r2SCAN meta-GGA predicts that an O atom (bonded to 1 Ga and 3 Zn; 3.88 Å from the defect) at interstitial H (charge -1; as H on metal; nearest metals Zn at 1.6 Å, Zn at 1.9 Å, Ga at 2.2 Å, Ga at 3.0 Å and Ga at 3.1 Å) in amorphous Ga-Zn oxide (Ga:Zn = 1:1) (remark: such values missed their lab check; a learned potential made the glass; usually not the lowest form at this charge) has a ¹⁷O C_Q of -3.38 MHz and a ηQ of 0.72.

rev-vdW-DF2 gives the bond scission of adsorbed Al(CH3)Cl that gives Al(CH3)* and Cl* on molybdenum (111) (remark: this method puts whole depositions too far uphill) a reaction energy for separately adsorbed reactants and products of -0.20 eV.

r2SCAN meta-GGA predicts that Si (Fd-3m, #227) (under uniaxial tension along [110], all other stress components relaxed) has a volumetric strain at a tensile strain of 30% of 5.6 %, a volumetric strain at a tensile strain of 31.2% of 5.3 % and a volumetric strain at a tensile strain of 32.5% of 0.7 %.

ωB97M-V//ωB97X-D3(BJ) gives anion dissociation (CFBrI2⁻ → CFBrI + I⁻, gas phase) (remark: not checked against measurements) a ΔE_diss(0 K) of 0.63 eV.

r²SCAN+rVV10 gives a C atom (bonded to H and 2 C) of intact adsorbed hexafluoroacetylacetone (enol) on amorphous HfO2 with 6.7 OH per nm² (coverage 0.84 per nm²) (remark: one small patch, and a learned potential made the glass; at best metastable, as a reacted form is lower; a bond of the surface opens) a C–H bond length of 1.08 Å, a min. C-C bond distance of 1.34 Å, a max. C-C bond distance of 1.49 Å and a vertical position with respect to the top non-H surface atom prior to adsorption of 0.0 Å.

r²SCAN+rVV10//rev-vdW-DF2 gives Al(CH3)3Cl* dissociation to Al(CH3)3* + Cl* on the IrAl(110) surface exposing both Al and Ir (remark: the same calculation in rev-vdW-DF2 missed its lab check; further bonds break past the saddle) an Ea from the adsorbed reactant of 0.12 eV.

harmonic transition-state theory on optB88-vdW//rev-vdW-DF2 gives the reaction Rh(cod)* → Rh* + cod* on Rh(111) (cod: 1,5-cyclooctadiene) (remark: the same calculation in rev-vdW-DF2 missed its lab check on barriers; a much lower path may exist; DFT didn't follow the whole path) a log10 of the forward rate constant in s⁻¹ at 200 °C of -3.0, a log10 of the forward rate constant in s⁻¹ at 300 °C of -0.3, a log10 of the forward rate constant in s⁻¹ at 400 °C of 1.5 and a log10 of the site-normalized backward rate constant in s⁻¹ at unit coverages, 300 °C of 8.7.

RPBE//r²SCAN+rVV10 gives the reaction Br(g) → Br(surface) on initially bare NiAl(110), after adsorbing 1.1 Br per nm² (0.92 nm² cell) (remark: r2SCAN+rVV10 missed its lab check) an average ΔE of reaction over the coverage range from zero to the present coverage of -2.34 eV.

r²SCAN-D4//ωB97X-D3(BJ) predicts that dissociative electron attachment to gas-phase Pt(OAc)2 forming OAc⁻ and Pt(OAc) (remark: not checked against measurements) has a thermodynamic threshold energy at 0 K of 1.87 eV.

PBE0-D3(BJ)/SMD//B3LYP-D4 gives the aqueous cleavage of the Si-Sb bond of SiH2(OH)-SbH2 (a cluster model of antimony-doped silicon) by HF2⁻ (associative pathway, 3 additional explicit waters, etchant concentration 1 mol/L) (remark: this method missed its lab check) a G_rel of the reactant complex (RC) at 25 °C, with the infinitely separated reactants set to zero of 15.2 kJ mol⁻¹, a relative free energy ΔG of the adduct IM1 at 25 °C (separated reactants taken as zero) of 34.8 kJ mol⁻¹, a free energy of intermediate 2, with the bond cleaved and a new group on the centre, relative to the isolated reactants at 25 °C of 18.4 kJ mol⁻¹, a Gibbs free energy of TS3 (H transfer) relative to the separated reactants at 25 °C of 30.8 kJ mol⁻¹ and a Gibbs free energy of the product complex relative to the separated reactants at 25 °C of -56.0 kJ mol⁻¹.

scalar-relativistic r²SCAN gives an isolated pair of neutral Se and Kr atoms (lowest electronic state found) a highest occupied molecular orbital energy at a separation of 0.3 Å of -3.87 eV, a highest occupied molecular orbital energy at a separation of 0.35 Å of -4.06 eV, a highest occupied molecular orbital energy at a separation of 0.4 Å of -2.65 eV, a highest occupied molecular orbital energy at a separation of 0.45 Å of -3.60 eV, a highest occupied molecular orbital energy at a separation of 0.5 Å of -4.07 eV and a highest occupied molecular orbital energy at a separation of 0.6 Å of -3.61 eV.

r²SCAN+rVV10 gives pseudomorphic Zn on Nb(100) (remark: this method missed its lab check on wetting) an incremental formation energy per atom of layer 1 vs. unstrained bulk metal (negative values indicate wetting) of -0.73 eV, a layer-resolved formation energy per atom, ML 2, relative to unstrained bulk metal of -0.02 eV, a layer-resolved formation energy per atom, ML 3, relative to unstrained bulk metal of 0.03 eV, an areal energy cost of depositing the first monolayer from the bulk metal (negative if favorable) of -1.08 J m⁻², an Eb per atom at 1 ML vs. free atoms (positive = bound) of 2.42 eV and an energy per film atom to move the first monolayer from on top of the substrate to just below its top layer of 1.11 eV.